compound  case  theory  remark  result
Si(100)-(2×1) fully terminated by H–Si–Si–OH dimers, all oriented the same way along the row  reaction O-H* + AlMe2(OiPr) → O-AlMe(OiPr)* + CH4 (first ligand exchange), 1.18 nm² cell  HSE06-D3(BJ)//r2SCAN+rVV10  not checked against measurements  E_ads before reaction (negative = bound) -1.74 eV; ΔE_rxn (separated reactants → separated products) -2.16 eV; E(separated products) − E(separated reactants) at the best site found -2.59 eV; energy of the adsorbed products relative to the separated reactants, prior to desorption -2.35 eV; energy required to desorb the gaseous product 0.20 eV
amorphous HfO2 with 6.7 OH per nm²  reaction O-H* + TiCl4 → O-TiCl3* + HCl (first ligand exchange), 1.19 nm² cell  rev-vdW-DF2//r2SCAN+rVV10  not checked against measurements; one patch of a glass that a learned potential made  E_ads before reaction (negative = bound) -1.75 eV; ΔE_rxn (separated reactants → separated products) -0.63 eV; E(separated products) − E(separated reactants) at the best site found -1.20 eV
adsorbate-free Ge(100) reconstructed p(2×2) with buckled dimers  reaction ZnEt2 → ZnEt* + Et* (dissociative adsorption), 1.28 nm² cell  rev-vdW-DF2//r2SCAN+rVV10  not checked against measurements  reactant adsorption energy (negative if bound) -0.65 eV; reaction energy from separated reactants to product -1.90 eV; energy of the product at the best site found, relative to the separated reactants -1.97 eV
alpha-cristobalite SiO2 (101) surface, single silanol coverage 4.9 /nm²  reaction O-Mn(EtCp)* + NH3 → O-Mn(NH2)* + EtCpH (co-reactant's ligand exchange; following O-H* + Mn(EtCp)2 → O-Mn(EtCp)* + EtCpH; the grafted Mn is bonded to one O and one OH of the surface), 1.63 nm² cell  rev-vdW-DF2//r2SCAN+rVV10  not checked against measurements  reactant adsorption energy (negative if bound) -0.83 eV; energy of the separated products relative to the separated reactants, at the best site found 0.57 eV
fluorinated α-Al2O3(0001), with 15.3 F per nm²  ligand transfer F* + Si(CH3)3(OCH3) → OCH3* + SiF(CH3)3, which hands OCH3 to a top Al atom (originally bonded to 3 O and 3 F), 1.37 nm² cell  HSE06-D3(BJ)//r2SCAN+rVV10  not checked against measurements  reactant adsorption energy before reaction (negative means binding) -0.50 eV; overall reaction energy for the lowest-energy surface structure found, separated reactants to separated products -0.43 eV
NH2/NH-terminated β-Si3N4(0001) (6.0 NH2/nm², 6.0 NH/nm²)  etch step (*N)SiF3 + H(g) → *N• + SiHF3(g) (H• breaking the last Si-N back bond, from the Si side; once the site has reacted with 2 HF), 1.50 nm² cell  r2SCAN+rVV10  not checked against measurements  E_ads of the reactant (negative if bound) -0.14 eV; ΔE (separated reactants → separated products) 0.72 eV; ΔE (separated reactants → adsorbed products) 0.34 eV; E_des of the gaseous product 0.38 eV
bare InP(110)  reaction H2O(g) → OH* + H* (dissociative adsorption; OH goes to the In atom and H to the P atom) at two top atoms that face each other across a trough (bare In and bare P), 1.47 nm² cell  RPBE//r2SCAN+rVV10  not checked against measurements  E_ads before reaction (negative = bound) -0.48 eV; reaction energy ΔE (separated reactants → product) 0.17 eV
otherwise H-covered diamond(001)-2×1  reaction H(g) + CH3* → CH4(g) (abstraction by a radical) at a surface C atom, a neighbouring C bears H, 1.01 nm² cell  ωB97M-V//r2SCAN+rVV10  not checked against measurements  reactant adsorption energy (negative if bound) 0.04 eV; ΔE_rxn from the separated reactants to the separated products -0.64 eV; ΔE_rxn from the separated reactants to the adsorbed products, prior to desorption -0.78 eV; ΔE_des of the gaseous product 0.14 eV